1. reaction Rh(cod)(Cp)* → Rh(cyclo[CCHCHCHCH])(cod)* + H* on Rh(111) precovered with 7.6 O per nm², 1.57 nm² cell, cod: 1,5-cyclooctadiene: optB88-vdW//rev-vdW-DF2 (remark: the same calculation in rev-vdW-DF2 missed its lab check on clean surfaces' barriers; the layer has a lower arrangement that the search missed; the layer rearranges into a higher form than its reference, and a lower one may exist; the search may have missed a lower arrangement of the layer) transition-state destabilization relative to the clean surface, both energies referenced to the gas (positive = less stable) 0.10 eV